Simulation summary

amorphous Ga19Se81 was studied in r²SCAN, where its static dielectric constant ε0 equals 10.439.
Within r²SCAN, a-As–Te–Se–S (11 at.% As, 30 at.% Te, 48 at.% Se and 11 at.% S) is found to have a static dielectric constant ε0 of 11.591.
Within r²SCAN, amorphous As45Te55 is found to have a static dielectric constant ε0 of 20.263.
Within r²SCAN, a-TaBiOx (Ta:Bi = 81:19) (remark: a learned potential made the glass) is found to have a static dielectric constant ε0 of 21.648.
Within r²SCAN, a-In–As–Te (8 at.% In, 16 at.% As and 76 at.% Te) is found to have a static dielectric constant ε0 of 30.675.
Within r²SCAN, a-Sb–Te–Se (10 at.% Sb, 82 at.% Te and 8 at.% Se) is found to have a static dielectric constant ε0 of 40.833.
Within r²SCAN, a-Bi0.6Te0.4Ox (remark: a learned potential made the glass) is found to have a static dielectric constant ε0 of 29.014.
Within r²SCAN, a-In–Sb–Se–S (9 at.% In, 27 at.% Sb, 54 at.% Se and 10 at.% S) is found to have a static dielectric constant ε0 of 21.548.